Relaxed structures from a DFT study of randomly placed Ar atoms on Al sites in NiAl (Pm-3m); 6.1 per 100 lattice sites, or 12% of the Al sites

They can include metastable forms, forms that only their symmetry keeps from distorting, and reference structures, such as a clean host or a free molecule. Many lattices were held, and may come from another functional. Learned potentials proposed many of the starting structures, and made any amorphous part.

A periodic cell (93 Al, 13 Ar and 106 Ni atoms), relaxed in PBEsol with the lattice free:
212
Lattice="0.0408 -11.5507 5.9544 2.7784 -5.739 -11.8163 15.0235 2.9472 3.1987" pbc="T T T"
Ni 6.153 -5.466 -10.73
Al 10.379 -4.179 -9.771
Ni 2.619 -8.787 -8.777
Ni 2.634 -6.071 -8.641
Ni 11.92 -5.749 -8.592
Ni 9.048 -8.596 -8.353
Ni 9.025 -5.643 -8.375
Ni 6.112 -5.666 -8.264
Ni 6.153 -8.525 -8.069
Al 4.038 -4.572 -7.409
Al 16.424 -4.397 -7.262
Al 4.172 -9.938 -7.212
Al 4.289 -7.221 -7.201
Al 13.382 -7.174 -7.221
Al 13.489 -4.326 -7.232
Al 10.548 -7.148 -7.063
Al 10.609 -4.265 -7.062
Al 10.628 -9.966 -6.98
Al 7.665 -9.979 -6.922
Al 7.605 -7.078 -6.937
Al 7.618 -4.246 -6.861
Ni 5.484 -3.114 -6.365
Ni 2.734 -2.994 -6.002
Ni 2.853 -14.469 -5.877
Ni 2.69 -5.858 -5.855
Ni 2.692 -8.588 -5.814
Ni 5.79 -5.749 -5.785
Ni 2.816 -11.391 -5.715
Ni 14.881 -8.52 -5.669
Ni 12.066 -5.769 -5.687
Ni 14.886 -5.776 -5.712
Ni 12.194 -2.966 -5.737
Ni 9.343 -2.774 -5.708
Ar 6.679 -12.835 -5.63
Ni 9.213 -11.403 -5.623
Ni 5.693 -10.84 -5.612
Ni 12.068 -8.516 -5.573
Ni 5.908 -8.443 -5.622
Ni 9.175 -5.712 -5.623
Ni 14.87 -3.097 -5.576
Ni 9.111 -8.469 -5.528
Ni 5.322 -14.839 -5.427
Ni 12.172 -11.229 -5.399
Ni 9.059 -14.183 -5.044
Al 4.305 -4.359 -4.475
Al 1.291 -4.342 -4.528
Al 4.285 -7.127 -4.37
Al 3.887 -16.355 -4.331
Al 4.111 -12.977 -4.333
Al 4.145 -9.856 -4.28
Al 7.519 -9.932 -4.29
Al 7.411 -6.91 -4.285
Al 13.58 -1.487 -4.255
Al 13.498 -12.883 -4.175
Al 13.505 -7.126 -4.152
Al 10.612 -4.355 -4.225
Al 13.466 -4.388 -4.173
Ar 7.199 -2.903 -4.239
Al 10.878 -1.651 -4.204
Al 16.286 -1.477 -4.175
Al 10.52 -9.95 -4.149
Al 13.516 -9.86 -4.069
Al 16.523 -9.922 -4.072
Al 16.339 -7.171 -4.102
Al 10.56 -7.117 -4.122
Al 16.271 -4.4 -4.108
Al 10.574 -12.705 -3.935
Al 7.564 -15.54 -3.624
Ni 8.443 -11.846 -3.178
Ni 2.816 -3.046 -3.099
Ni 5.273 -14.851 -3.043
Ni 5.553 -11.322 -3.015
Ni 5.841 -8.526 -2.964
Ni 2.824 -5.739 -3.02
Ni 2.694 -14.542 -2.88
Ni 14.751 -14.54 -2.924
Ni 2.818 -11.418 -2.876
Ni 2.768 -8.49 -2.9
Ni 8.783 -8.33 -2.899
Ni 5.756 -5.721 -2.94
Ni 14.912 -11.283 -2.806
Ni 8.979 -5.652 -2.767
Ni 12.23 -11.433 -2.689
Ni 12.093 -8.465 -2.7
Ni 12.035 -5.763 -2.677
Ni 9.245 -3.148 -2.73
Ni 12.109 -3.02 -2.747
Ni 14.873 -2.91 -2.697
Ni 12.066 -14.304 -2.603
Ni 15.008 -8.549 -2.614
Ni 14.925 -5.762 -2.636
Ni 5.187 -2.417 -2.372
Ni 9.127 -14.214 -2.348
Al 6.788 -13.323 -2.22
Al 1.151 -4.354 -1.8
Al 1.25 -1.618 -1.771
Al 7.229 -10.138 -1.727
Al 1.154 -7.107 -1.668
Al 4.161 -13.09 -1.628
Al 7.302 -7.016 -1.536
Al 4.354 -4.416 -1.453
Ar 16.115 -13.064 -1.362
Al 1.374 -10.042 -1.404
Al 4.27 -9.939 -1.385
Al 4.381 -7.127 -1.446
Al 7.328 -4.17 -1.416
Al 13.364 -1.377 -1.417
Ar 10.181 -1.025 -1.426
Ar 10.136 -10.061 -1.32
Al 10.443 -7.089 -1.315
Al 13.522 -7.14 -1.251
Al 10.513 -4.329 -1.258
Al 13.434 -4.341 -1.265
Al 13.45 -12.901 -1.191
Al 13.528 -9.992 -1.166
Al 16.411 -10.008 -1.178
Al 16.312 -4.241 -1.202
Al 10.697 -12.867 -1.102
Al 16.394 -7.091 -1.14
Al 6.968 -1.467 -0.791
Ni 8.134 -12.262 -0.743
Al 4.196 -1.195 -0.626
Ni 2.673 -3.112 -0.51
Ni 5.722 -11.732 -0.415
Ni 2.534 -5.704 -0.35
Ni 2.625 -8.317 -0.328
Ni 6.046 -8.645 -0.217
Ni 2.99 -11.622 -0.102
Ni 8.649 -8.292 -0.121
Ni 6.03 -5.692 -0.113
Ni 14.782 0.065 -0.041
Ni 11.958 -5.758 0.141
Ni 8.83 -5.66 0.065
Ni 11.964 -2.901 0.105
Ni 14.729 -2.794 0.059
Ni 11.992 0.126 0.106
Ni 12.204 -8.387 0.215
Ni 14.897 -5.715 0.21
Ni 8.761 -2.897 0.194
Ni 15.025 -8.525 0.27
Ni 5.641 -3.073 0.269
Ni 12.249 -11.508 0.366
Ni 14.92 -11.354 0.405
Ni 8.626 0.049 0.545
Ni 9.727 -11.585 0.753
Al 7.46 -10.408 0.813
Ni 6.006 0.133 0.753
Al 0.957 -4.292 0.949
Al 1.003 -6.935 1.107
Al 4.381 -13.238 1.246
Al 1.477 -12.954 1.429
Al 13.24 -1.35 1.416
Al 4.846 -10.696 1.519
Al 10.367 -7.155 1.503
Al 13.317 -4.289 1.526
Al 10.417 -4.219 1.469
Al 13.339 1.484 1.47
Al 10.914 -9.819 1.586
Al 7.262 -7.09 1.581
Al 7.376 -4.273 1.612
Ar 2.079 -2.047 1.586
Al 10.41 -1.39 1.579
Al 10.48 1.429 1.581
Al 16.433 -10.008 1.745
Al 13.597 -9.879 1.72
Al 13.528 -7.078 1.671
Ar 4.078 -7.723 1.828
Al 7.519 -1.484 1.905
Ar 4.159 -4.928 1.982
Ar 1.817 -9.597 2.113
Ni 8.721 -8.958 2.106
Al 4.807 -1.443 2.138
Ni 2.041 -5.283 2.633
Ni 6.386 -9.277 2.796
Ni 14.57 -2.732 2.788
Ni 14.671 0.013 2.762
Ar 8.08 -12.081 2.857
Ni 12.293 -11.456 2.914
Ni 11.831 -5.678 2.878
Ni 9.064 -5.481 2.874
Ni 14.788 -5.582 3.02
Ni 11.864 -2.816 2.953
Ni 11.96 0.027 3.022
Ni 3.314 -12.192 3.129
Ni 12.153 -8.334 3.098
Ni 9.081 -2.863 3.13
Ni 14.967 -11.446 3.184
Ni 15.021 -8.568 3.201
Ni 3.784 -9.84 3.461
Ni 6.454 -5.508 3.492
Ni 5.606 -11.411 3.879
Ar 2.239 -7.34 3.993
Ar 9.84 -9.935 4.106
Ar 8.711 -7.429 4.436
Al 13.268 -4.187 4.422
Al 13.387 -9.973 4.536
Al 6.059 -7.592 4.485
Al 13.35 -1.384 4.479
Al 13.655 -7.108 4.601
Al 10.565 -4.23 4.605
Al 11.044 -6.854 4.769
Al 2.013 -10.788 4.891
Al 7.208 -9.993 5.136
Al 4.643 -9.905 5.517
Ni 14.627 -5.341 5.866
Ni 14.846 -8.761 6.044
Ni 14.733 -2.689 5.992
Ni 12.078 -8.522 6.106
Ni 12.123 -5.479 6.317
Ni 8.961 -8.63 6.607
Al 13.659 -7.069 7.434
Ni 14.914 -8.753 8.726

A periodic cell (93 Al, 13 Ar and 106 Ni atoms), relaxed in PBEsol with the lattice free:
212
Lattice="-3.3714 7.043 -12.9716 2.8566 -11.8022 -5.2245 -14.0863 -2.746 -0.3075" pbc="T T T"
Al -10.665 -5.122 -17.723
Ni -8.33 -5.56 -17.596
Ni -2.818 -5.425 -17.423
Ni -5.532 -5.437 -17.332
Ni -12.357 -3.807 -16.453
Al -7.178 -3.974 -16.299
Ni -14.926 -3.712 -16.259
Al -7 -6.963 -16.207
Ni -9.662 -3.764 -16.088
Al -4.07 -3.817 -16.05
Al -1.295 -4.12 -15.869
Ar -5.034 -0.343 -15.346
Ar -11.706 -6.723 -15.076
Al -11.338 -2.468 -14.86
Ni -5.517 -5.289 -14.804
Ar -10.005 0.125 -14.68
Ni -2.855 -5.491 -14.571
Al -8.425 -2.397 -14.609
Ni -2.502 -2.392 -14.601
Al -15.88 0.681 -14.575
Ni -0.157 -5.658 -14.47
Ni -6.059 -2.899 -14.488
Ar -7.382 1.245 -14.477
Al -2.001 0.341 -14.252
Ar -12.441 1.83 -14.346
Al -13.672 -4.041 -14.175
Al -13.582 -1.084 -14.211
Ar -8.085 -5.559 -13.75
Al -7.103 4.878 -13.56
Al -4.279 1.963 -13.493
Al -4.152 4.819 -13.503
Ni -10.052 -3.614 -13.388
Al -12.8 -9.68 -13.341
Al -4.205 -3.825 -13.333
Al -4.473 -6.816 -13.24
Al -1.363 -3.95 -13.207
Al -6.787 -1.03 -13.167
Al -1.549 -6.935 -13.078
Ni -14.406 2.96 -12.774
Ar -9.697 2.27 -12.727
Ni -11.992 -2.421 -12.553
Ni -12 -0.002 -12.579
Ar -10.308 -6.562 -12.515
Ni -16.83 3.673 -12.469
Ni -11.958 -4.799 -12.422
Ni -14.526 -2.413 -12.418
Ni -14.509 0.377 -12.437
Ni -14.368 -5.136 -12.119
Ni -8.562 -2.264 -12.102
Ni -5.633 3.413 -12.116
Ni -2.904 -2.373 -11.96
Ni -3.028 0.435 -12.027
Ni -2.898 3.372 -12.033
Ni -5.979 -8.178 -11.868
Ni -2.954 -5.371 -11.863
Ni -5.718 -5.238 -11.89
Ni -5.715 -2.595 -11.908
Ni -8.379 0.31 -11.927
Ni -5.712 0.616 -11.894
Ni -11.48 -8.453 -11.808
Ni -8.696 -8.465 -11.765
Ni -3.102 -8.247 -11.767
Al -12.383 4.219 -11.775
Ni -0.118 -5.412 -11.743
Ni -0.206 -8.384 -11.558
Al -12.934 1.75 -11.106
Al -10.251 -0.921 -11.035
Al -15.611 2.097 -10.956
Al -10.218 -3.755 -10.901
Al -13.057 -0.993 -10.861
Al -7.113 4.858 -10.805
Al -4.304 4.886 -10.76
Al -12.879 -6.597 -10.75
Al -7.382 -3.841 -10.725
Al -13.018 -3.709 -10.717
Al -7.234 2.069 -10.745
Al -7.408 -6.66 -10.617
Al -7.165 -0.976 -10.556
Al -4.425 -0.967 -10.625
Al -1.666 1.832 -10.586
Al -4.348 1.994 -10.603
Al -12.949 -9.629 -10.468
Al -4.493 -6.71 -10.451
Al -4.347 -3.842 -10.496
Al -1.667 -0.955 -10.485
Al -1.599 -3.876 -10.44
Al -10.157 -9.688 -10.331
Al -7.319 -9.652 -10.297
Al -4.615 -9.543 -10.337
Al -1.672 -6.771 -10.331
Al -1.784 -9.665 -10.206
Ni -11.168 2.978 -10.047
Ni -14.344 0.545 -9.472
Ni -11.546 0.5 -9.532
Ni -11.581 -2.274 -9.363
Ni -8.852 -2.31 -9.37
Ni -8.781 0.618 -9.419
Ni -8.651 3.508 -9.389
Ni -8.844 -5.176 -9.259
Ni -11.581 -5.132 -9.285
Ni -14.389 -2.264 -9.326
Ni -5.806 3.467 -9.291
Ni -11.579 -8.044 -9.157
Ni -5.979 -5.173 -9.175
Ni -5.848 -2.396 -9.177
Ni -5.824 0.58 -9.191
Ni -2.968 3.416 -9.21
Ni -5.937 -11.26 -9.075
Ni -8.789 -8.07 -9.12
Ni -6.017 -7.946 -9.118
Ni -3.025 -2.373 -9.057
Ni -3.071 0.498 -9.105
Ni -3.056 -5.227 -9.024
Ni -0.277 -2.415 -8.987
Ni -11.657 -11.051 -8.91
Ni -8.756 -11.014 -8.902
Ni -3.164 -8.092 -8.916
Ni -0.386 -8.108 -8.866
Ni -0.262 -5.296 -8.915
Al -12.881 2.097 -8.24
Al -10.158 2.109 -8.064
Al -12.972 -0.805 -7.957
Al -10.202 -0.786 -7.986
Al -12.999 -3.696 -7.865
Al -10.232 -3.695 -7.883
Al -7.443 -3.726 -7.881
Al -7.385 -0.807 -7.907
Al -7.347 2.062 -7.929
Al -13 -6.573 -7.807
Al -10.211 -6.598 -7.805
Al -4.47 2.017 -7.771
Al -7.448 -6.599 -7.722
Al -4.619 -6.558 -7.666
Al -4.49 -3.77 -7.664
Al -4.497 -0.873 -7.668
Al -1.676 1.951 -7.657
Al -10.176 -9.501 -7.608
Al -1.682 -0.902 -7.599
Al -10.233 -12.422 -7.488
Al -7.474 -12.42 -7.525
Al -1.694 -3.823 -7.523
Al -1.789 -6.637 -7.443
Al 1.037 -6.743 -7.319
Ar -0.32 -9.924 -7.104
Ar -5.796 -9.935 -6.966
Ni -14.339 0.686 -6.6
Ni -11.619 0.686 -6.556
Ni -6.028 -2.285 -6.534
Ni -11.646 -2.211 -6.469
Ni -8.861 -2.198 -6.517
Ni -8.818 0.659 -6.549
Ni -11.637 -5.119 -6.394
Ni -8.87 -5.106 -6.4
Ni -14.413 -2.235 -6.429
Ni -5.989 0.652 -6.44
Ar -3 -10.388 -6.26
Ni -11.641 -7.974 -6.299
Ni -6.047 -5.096 -6.337
Ni -3.044 -2.282 -6.252
Ni -8.808 -8.021 -6.232
Ni -3.484 -7.876 -6.197
Ni -3.107 0.575 -6.244
Ni -8.905 -10.96 -6.09
Ni -11.663 -10.89 -6.147
Ni -6.092 -7.816 -6.114
Ni -3.166 -5.13 -6.076
Ni -0.341 -2.363 -6.071
Ni -0.318 -5.169 -5.979
Ni -8.722 -13.689 -5.924
Al 1.922 -11.124 -5.929
Al -7.459 -3.565 -5.106
Al -7.352 -0.868 -5.095
Al -10.28 -0.745 -5.127
Al -13.036 -3.646 -4.96
Al -10.28 -3.621 -5.021
Al -13.047 -0.743 -5.031
Ar -1.376 -8.4 -4.919
Al -13.01 -6.485 -4.864
Al -10.241 -6.489 -4.872
Al -4.652 -3.323 -4.877
Al -10.291 -9.391 -4.821
Al -7.498 -6.505 -4.778
Al -1.748 1.99 -4.755
Al -10.347 -12.421 -4.681
Al -4.676 -6.586 -4.72
Al -7.422 -9.285 -4.59
Al -1.757 -0.901 -4.615
Al -1.706 -3.721 -4.489
Al 1.051 -6.591 -4.359
Ni 1.151 -9.546 -4.188
Ni -5.012 -8.926 -4.069
Ni -6.311 0.775 -3.812
Ni -6.032 -4.866 -3.743
Ni -8.779 -4.849 -3.69
Ni -8.957 -2.158 -3.66
Ni -3.512 -4.882 -3.591
Ni -11.634 -2.195 -3.587
Ni -11.625 -5.027 -3.534
Ni -14.38 -2.237 -3.512
Ni -9.078 -7.967 -3.422
Ni -11.609 -7.868 -3.307
Ar -4.415 -0.448 -3.192
Ni -0.157 -2.261 -3.01
Ni -0.055 -4.838 -2.769
Al -7.169 -3.284 -2.469
Ni -4.759 -3.225 -2.445
Al -7.496 -0.752 -2.206
Ni -2.019 -1.008 -2.062
Ni -2.206 -3.512 -2.035
Al -12.748 -3.554 -1.929
Ni -9.043 -2.146 -1.073
Ni -6.264 -2.068 -0.699

A periodic cell (93 Al, 13 Ar and 106 Ni atoms), relaxed in PBEsol with the lattice free:
212
Lattice="-0.0372 -5.3417 11.9168 -8.6004 9.5098 6.7329 -11.0359 -9.0243 -3.4465" pbc="T T T"
Al -12.063 -7.494 -2.363
Al -9.71 -6.713 -1.163
Ni -10.888 -8.999 -0.927
Ar -12.751 -5.48 -0.455
Ni -5.969 -5.548 0.05
Ni -8.392 -5.289 0.151
Ni -5.697 -2.566 0.27
Ni -11.043 -2.546 0.346
Ni -8.372 -2.422 0.266
Ni -10.726 -5.443 0.721
Al -10.156 -7.875 1.112
Al -4.248 -4.395 1.093
Ar -13.057 -7.791 1.164
Al -15.335 -4.295 1.472
Al -6.97 -3.969 1.535
Al -1.385 -1.686 1.524
Al -4.079 -1.329 1.468
Al -12.624 -1.224 1.583
Al -6.919 -0.969 1.742
Al -12.477 -3.919 1.834
Al -9.692 -1.029 1.752
Al -9.59 -3.823 1.909
Al -4.184 1.914 1.904
Ni -8.879 -6.243 2.373
Ni -6.013 -6.101 2.378
Ni -2.382 0.202 2.495
Ni -2.874 -3.3 2.571
Ni -17.022 -0.197 2.684
Ni -14.173 0.104 2.831
Ni -16.883 -2.747 3.007
Ni -5.602 -2.716 2.954
Ni -11.226 0.28 3.046
Ni -14.122 -2.58 3.062
Ni -13.979 -5.317 3.212
Ni -11.098 -2.377 3.246
Ni -5.81 0.708 3.235
Ni -5.691 3.34 3.183
Ni -11.062 -5.214 3.259
Ni -8.186 -2.405 3.33
Ni -8.425 0.497 3.31
Al -10.012 -10.617 3.422
Ni -8.428 3.212 3.403
Ni -10.504 -8.178 3.484
Al -7.381 -7.721 3.559
Ni -18.412 1.421 3.741
Al -7.561 -4.841 3.861
Al -4.519 -4.639 3.902
Al -12.763 1.564 4.4
Ar -15.609 2.41 4.368
Al -12.402 -9.346 4.493
Al -12.409 -6.669 4.55
Al -18.24 -1.149 4.533
Al -15.548 -1.054 4.506
Ar -4.133 -0.778 4.463
Al -15.427 -3.959 4.58
Al -12.584 -3.843 4.63
Al -12.741 -1.059 4.573
Al -10.024 1.966 4.704
Ar -13.414 4.329 4.712
Al -9.583 -6.461 4.756
Al -9.76 -3.651 4.815
Al -9.866 -0.854 4.766
Al -7.007 -0.884 4.856
Al -6.967 1.956 4.903
Ni -8.748 -9.212 4.983
Ni -4.488 2.282 5.033
Al -7.052 4.698 4.969
Ni -6.025 -6.049 5.117
Al -9.839 4.801 5.052
Ar -1.626 -1.593 5.218
Ni -6.55 -3.329 5.254
Ni -10.779 -10.459 5.755
Ni -13.812 -8.106 6.05
Ni -16.909 -2.629 5.983
Ni -10.983 -7.921 6.107
Ni -13.938 -5.32 6.063
Ni -11.121 -5.183 6.132
Ni -14.111 -2.476 6.059
Ni -17.052 0.37 6.057
Ni -14.197 0.359 6.09
Al -7.615 -7.593 6.225
Ni -8.269 -5.007 6.23
Ni -11.3 -2.308 6.172
Ni -11.48 0.6 6.228
Ar -3.934 -2.871 6.323
Ni -8.484 -2.177 6.332
Ni -8.497 0.576 6.3
Ni -8.512 3.273 6.364
Ni -11.311 3.374 6.387
Ni -5.622 0.78 6.587
Ni -5.743 3.563 6.618
Ni -11.14 6.361 6.647
Ni -8.591 6.455 6.678
Ni -3.006 1.068 6.771
Ni -12.009 -12.402 7.245
Al -9.587 -11.927 7.197
Al -18.457 -1.189 7.299
Al -9.487 -9.218 7.449
Al -15.642 -1.089 7.425
Al -12.325 -9.551 7.475
Al -15.322 -6.835 7.461
Al -12.498 -6.659 7.545
Al -15.489 -3.993 7.475
Al -15.869 1.98 7.467
Al -13.038 2.047 7.537
Al -12.658 -3.818 7.574
Al -12.82 -0.959 7.578
Al -9.67 -6.417 7.678
Al -9.854 -3.663 7.69
Al -9.985 -0.824 7.699
Al -6.995 -0.804 7.742
Ni -6.619 -9.006 7.804
Ni -6.845 -6.228 7.805
Al -6.979 -3.603 7.776
Al -10.036 1.95 7.769
Al -7.157 2.026 7.904
Al -10.002 4.784 7.897
Al -7.237 4.888 7.917
Ar -4.106 -5.009 8.005
Al -4.141 -0.614 8.047
Al -4.33 2.271 8.089
Al -0.719 -3.397 8.304
Ni -16.877 -5.557 8.836
Ni -17.083 -2.588 8.841
Ni -17.11 0.267 8.805
Ni -10.883 -10.821 8.884
Ni -13.818 -8.239 8.919
Ni -11.068 -8.014 8.95
Ni -14.395 0.434 8.919
Ni -14.004 -5.352 8.977
Ni -14.244 -2.483 8.958
Ni -8.433 -10.513 9.057
Ni -8.411 -7.864 9.081
Ni -11.25 -5.189 9.125
Ni -11.375 -2.313 9.105
Ni -11.582 0.578 9.088
Ni -11.595 3.384 9.141
Ni -8.478 -4.947 9.202
Ni -8.482 -2.176 9.189
Ni -8.598 0.568 9.235
Ni -8.643 3.362 9.309
Ni -5.664 -2.035 9.363
Ni -2.524 -1.899 9.428
Ni -5.686 0.689 9.382
Ni -5.785 3.551 9.424
Ni -8.645 6.204 9.385
Ar -5.851 -6.369 10
Al -15.353 -6.908 10.313
Al -18.499 -4.286 10.254
Al -15.65 -4 10.303
Al -15.806 -1.131 10.318
Ar -3.001 -6.057 10.363
Al -12.99 -0.995 10.43
Al -13.185 1.966 10.408
Al -12.542 -6.804 10.529
Al -12.751 -3.835 10.476
Al -7.188 -9.149 10.628
Al -9.741 -6.52 10.597
Al -9.912 -3.653 10.61
Al -10.094 -0.809 10.625
Al -9.929 -9.309 10.653
Al -7.019 -3.569 10.699
Al -4.15 -3.286 10.707
Al -7.112 -0.759 10.719
Al -10.171 1.95 10.685
Al -7.148 2.007 10.723
Al -4.156 -0.618 10.821
Al -10.188 4.769 10.77
Al -7.249 4.843 10.795
Ni -16.892 -5.623 11.596
Ni -17.303 -2.571 11.627
Ni -14.144 -5.325 11.837
Ni -14.396 -2.582 11.799
Ni -14.629 0.36 11.782
Ni -11.898 0.569 11.819
Ni -11.466 -2.311 11.937
Ni -11.812 3.231 11.881
Ni -14 -8.069 12.036
Ni -11.233 -5.175 12.018
Ni -8.578 -2.161 12.04
Ni -8.543 0.596 12.017
Ni -8.597 3.26 12.029
Ni -8.423 -4.981 12.097
Ni -8.593 6.178 12.15
Ni -3.057 -4.704 12.22
Ni -5.632 -2.074 12.219
Ni -2.711 -2.072 12.17
Ni -5.68 0.668 12.212
Ni -5.595 -4.761 12.368
Ni -18.637 -4.401 12.794
Al -15.911 -4.018 13.159
Al -15.947 -1.204 13.153
Al -13.16 -0.995 13.235
Al -13.516 1.912 13.18
Ni -10.058 4.69 13.197
Al -15.518 -6.789 13.3
Al -12.764 -3.852 13.296
Al -9.905 -3.527 13.557
Al -7.178 -3.456 13.634
Al -7.175 -0.776 13.573
Al -7.251 1.966 13.645
Al -4.211 -0.645 13.718
Ar -10.42 0.11 13.929
Ni -14.332 -2.64 14.405
Ar -10.238 2.882 14.625
Ni -11.591 -2.417 14.792
Ni -8.309 0.398 15.242
Ni -5.712 0.641 15.172
Ar -12.479 1.301 15.611
Al -7.246 2.099 16.548
Ni -9.594 1.836 16.659
Al -8.865 3.711 17.979
